First-principles data

Co5Al2SiB2 (P4/mbm) | r²SCAN | average atomic basin volume of cobalt from Bader analysis 12.2 Å³ | average atomic basin volume of aluminum from Bader analysis 4.9 Å³ | average atomic basin volume of silicon from Bader analysis 10.7 Å³ | average atomic basin volume of boron from Bader analysis 8.0 Å³